Simulation summary

Crystal, Symmetry, System, Theory, Remark, Result
V_O–H pair near the orthorhombic Hf0.5Zr0.5O2(100)/amorphous SiO2 heterointerface, -, "in o-Hf0.5Zr0.5O2, 5.9 Å away from interface 1", HSE06, one site in one model; the passivant doesn't stay bonded at the defect; its depth differs with its charge; this method missed its lab check, isotropic 91Zr hyperfine parameter at the most spin-polarized atom in charge state +2 -124.7 MHz
surface reaction HCOOH* → COOH* + H* over Ru(0001) at a Me-amd coverage of 3.1 per nm², -, "1.59 nm² cell, Me-amd: N,N'-dimethylacetamidinate", RPBE//rev-vdW-DF2, it binds differently on the clean surface; the clean surface's cell may differ in width, "transition-state destabilisation relative to the clean surface, both energies referenced to the gas (positive = less stable) 1.01 eV"
amorphous GaZnO_x (Ga/Zn = 5/1), -, "Ga atom (bonded to 5 O; 3.68 Å from the defect) at interstitial H (charge -1; as a hydroxyl; nearest metals Zn at 2.5 Å, Ga at 2.5 Å, Ga at 2.5 Å, Ga at 2.6 Å and Ga at 2.8 Å)", HSE06 on r2SCAN geometries, such values missed their lab check; a learned potential made the glass; metals trap two of the electrons; includes a lasting rearrangement of the glass, NQCC C_Q for Ga-71 -16.8 MHz
Au_i in amorphous Si3N4, -, "q = +1 e, averaged over the simulation cells", DD-PBE0 on r2SCAN geometries, not checked against measurements; a learned potential made the glass; the guest binds to a flaw of the glass in some cells; a lower path may be missing, activation barrier for moving 10 Å from the ground-state site 3.82 eV
near-interface C_Si defect in SiO2/4H-SiC(11-20), -, "4H-SiC side of interface 1, depth 6.8 Å, site with 4 C neighbors", HSE06, one site in one model, "total spin magnetisation in charge state 0 0.00 μB; shortest bond distance from the C atom, to a neighboring C, charge state 0 1.652 Å; q_IAO(C), charge state 0 0.09 e"
"Si DB (back bonds: 2 Si, 1 O) + Cl near the HfSiO4/Si(001) interface", -, "d = 0.7 Å into Si, interface 1: upper Si(001)/HfSiO4", HSE06, one site in one model, "total spin magnetisation in charge state 0 0.00 μB; nearest-neighbour distance of the Cl atom (Cl–Si), q = 0 2.079 Å; q_IAO(Cl), charge state 0 -0.28 e"
"trimethylsilylated α-cristobalite SiO2(101) (2.4 OSiMe3/nm², 2.4 OH/nm²)", -, "band of the O-H stretch of weakly hydrogen-bonded OH bonded to Si (one mode per cell) at the reacting site after the step O-H* + HfCl4 → O-HfCl3* + HCl, computational cell 1.6 nm² in area", rev-vdW-DF2, one of several forms of this termination; the product may have lower forms, avg. bond length (stretching bonds) 0.973 Å
bare Co(0001) surface, -, "surface Co atom (bonded to 9 Co, and to O of the adsorbate; 0.2 Å above the adsorbate-free surface's top heavy atom; one of 2 alike) beside intact adsorbed O3, surface coverage 1.19 nm⁻²", r2SCAN on r2SCAN+rVV10 geometries, "at best metastable, as a reacted form is lower", "initial-state Bader charge of Co (no core hole) 0.23 e; final-state partial charge on Co from Bader analysis, including the charge of the core hole 0.10 e; ground-state μ_spin(Co) 1.87 μB; Co atomic spin moment (core-hole state) 0.56 μB"
layered hexagonal (held flat) ZnO with Ca on 25% of the cation sites, -, "clamped to the wurtzite phase's (0001) plane at -3% biaxial strain, one quasi-random Zn36Ca12O48 cell", r2SCAN+rVV10, -, Bader charge of Zn (average) 1.25 e; Bader charge of Ca (average) 1.54 e; Bader charge of O (average) -1.32 e
rhodium aluminide, "Pm-3m, no. 221", "vacancy-mediated yttrium diffusion, Al-substitutional, in a pair with V_Al, rich limits at Δμi = 0 or zero vacancy formation energy, whichever is reached first, without other compounds", RPBE on r2SCAN geometries, the same calculation in r2SCAN missed its lab check; an upper bound; diffusion in real samples may be far faster, Rh-rich activation energy for diffusion via equilibrium vacancies 1.70 eV; Al-rich activation energy for diffusion via equilibrium vacancies 3.28 eV
GaN(0001) with three Cl for every four top Ga atoms, -, "etch step *GaCl + *N + HF(g) + HF(g) → *GaCl-F + *N-H + HF(g), where F is shared with Ga and Ga (HF splitting its H-F bond over GaCl and N, with a second HF as the proton's relay), four-coordinate nitrogen site, initial bond distances to gallium 1.93, 1.94, 1.95 and 1.98 Å, 1.05 nm² cell", RPBE//r2SCAN+rVV10, not checked against measurements; other bonds change too; the polar slab has an unscreened field, "pre-reaction coadsorption energy of both molecules, negative when bound 0.29 eV; reaction energy from the separated reactants to the separated products, at the best site found 1.27 eV"
ordered PbZr0.5Ti0.5O3, "R3m, no. 160", "Cu_Ti, using elemental reference phases for the atomic chemical potentials", HSE06, a hybrid suits this metal reservoir poorly; not checked against measurements, midgap formation energy 7.77 eV; preferred defect charge q with the electron chemical potential at mid-gap -2 e; energy of formation for net charge +1 with the electron chemical potential at the VBM 10.29 eV; energy of formation for net charge -1 with the electron chemical potential at the VBM 10.87 eV; energy of formation for net charge -2 with the electron chemical potential at the VBM 11.69 eV; energy of formation for net charge -3 with the electron chemical potential at the VBM 14.30 eV
bare Ta(110) surface, -, "C atom (bonded to H and 2 C, and to 2 Ta of the surface; one of 5 alike) of intact adsorbed aniline, surface coverage 0.81 nm⁻²", r2SCAN ΔSCF on r2SCAN+rVV10 geometries, not checked against measurements, "core-level C 1s binding-energy shift (relative to C bonded to H and 2 C in gaseous aniline, a mean over 5 such atoms, after adding the adsorbate-free surface's work function) 0.15 eV; initial-state part of the C 1s shift (relative to C bonded to H and 2 C in gaseous aniline, a mean over 5 such atoms, after adding the adsorbate-free surface's work function) 2.96 eV; final-state (screening) part of the C 1s shift (relative to C bonded to H and 2 C in gaseous aniline, a mean over 5 such atoms, after adding the adsorbate-free surface's work function) -2.81 eV"
"antipolar Pbca phase of Hf0.5Zr0.5O2 with Y and P substituted on 6.25% and 6.25% of the cation sites, respectively", -, "zero pressure, one Hf14Zr14Y2P2O64 SQS", r2SCAN, not checked against measurements, total energy difference with respect to the polar Pca2_1 polymorph 17.2 meV per formula unit
adsorbed NH2 on the mixed Ru/Si-terminated (110) surface of CsCl-type RuSi with a precoverage of 10.3 Si atoms per nm², -, slab area 0.97 × 10⁻¹⁴ cm² per cell, rev-vdW-DF2, -, "d_min(N–Si), adsorbate N to surface Si 1.73 Å; internal N-H bond length of the adsorbate 1.02 Å"
reaction Ir(C2H4)2(acac)* → Ir(C2H4)(acac)* + C2H4* on Ir(111) precovered with 6.2 CH3 per nm², -, "1.61 nm² cell, acac: acetylacetonate", optB88-vdW//rev-vdW-DF2, the same calculation in rev-vdW-DF2 missed its lab check on clean surfaces' barriers; a lower path may have been missed; no saddle was found on the path, proposed-path barrier height above the adsorbed initial state 1.95 eV; peak energy of the proposed reaction pathway with respect to the gaseous reactant 0.97 eV